Computed values

tetragonal SrTi<sub>2</sub>Nb<sub>2</sub>O<sub>6</sub> [P4/mmm] / r2SCAN+U / imaginary dielectric function ε<sub>2</sub> (interband only) at 3 eV 6.9 / imaginary dielectric function ε<sub>2</sub> (interband only) at 5 eV 5.4
orthorhombic CoNi<sub>5</sub> [Cmmm] / DFT (r2SCAN) / imaginary dielectric function ε<sub>2</sub> (interband only) at 3 eV 12 / imaginary dielectric function ε<sub>2</sub> (interband only) at 5 eV 3.7
Ba3Ag4Zn2 [C2/m] / DFT (r2SCAN) / imaginary dielectric function ε<sub>2</sub> (interband only) at 0.5 eV 53 / imaginary dielectric function ε<sub>2</sub> (interband only) at 0.75 eV 33 / imaginary dielectric function ε<sub>2</sub> (interband only) at 1 eV 29 / imaginary dielectric function ε<sub>2</sub> (interband only) at 1.25 eV 20 / imaginary dielectric function ε<sub>2</sub> (interband only) at 1.5 eV 18 / imaginary dielectric function ε<sub>2</sub> (interband only) at 2 eV 10
hexagonal Y<sub>3</sub>Mg<sub>3</sub>Pd<sub>2</sub>Au [P-62m] / DFT (r2SCAN) / imaginary dielectric function ε<sub>2</sub> (interband only) at 0.5 eV 85 / imaginary dielectric function ε<sub>2</sub> (interband only) at 0.75 eV 60 / imaginary dielectric function ε<sub>2</sub> (interband only) at 1 eV 38 / imaginary dielectric function ε<sub>2</sub> (interband only) at 1.25 eV 21 / imaginary dielectric function ε<sub>2</sub> (interband only) at 1.5 eV 17 / imaginary dielectric function ε<sub>2</sub> (interband only) at 2 eV 16
tetragonal La<sub>2</sub>Pd<sub>4</sub>InAl<sub>3</sub> [P-4m2] / DFT (r2SCAN) / imaginary dielectric function ε<sub>2</sub> (interband only) at 3 eV 5.4 / imaginary dielectric function ε<sub>2</sub> (interband only) at 5 eV 6.0
Y3Pt4In2 [C2/m] / DFT (r2SCAN) / imaginary dielectric function ε<sub>2</sub> (interband only) at 0.5 eV 65 / imaginary dielectric function ε<sub>2</sub> (interband only) at 0.75 eV 55 / imaginary dielectric function ε<sub>2</sub> (interband only) at 1 eV 44 / imaginary dielectric function ε<sub>2</sub> (interband only) at 1.25 eV 24 / imaginary dielectric function ε<sub>2</sub> (interband only) at 1.5 eV 17 / imaginary dielectric function ε<sub>2</sub> (interband only) at 2 eV 11
tetragonal Ru<sub>4</sub>Zn<sub>3</sub> [I4/mmm] / DFT (r2SCAN) / imaginary dielectric function ε<sub>2</sub> (interband only) at 3 eV 34 / imaginary dielectric function ε<sub>2</sub> (interband only) at 5 eV 7.5
monoclinic Ca<sub>2</sub>Ni<sub>2</sub>Ga<sub>3</sub> [C2/m] / DFT (r2SCAN) / imaginary dielectric function ε<sub>2</sub> (interband only) at 0.5 eV 48 / imaginary dielectric function ε<sub>2</sub> (interband only) at 0.75 eV 46 / imaginary dielectric function ε<sub>2</sub> (interband only) at 1 eV 23 / imaginary dielectric function ε<sub>2</sub> (interband only) at 1.25 eV 19 / imaginary dielectric function ε<sub>2</sub> (interband only) at 1.5 eV 18 / imaginary dielectric function ε<sub>2</sub> (interband only) at 2 eV 15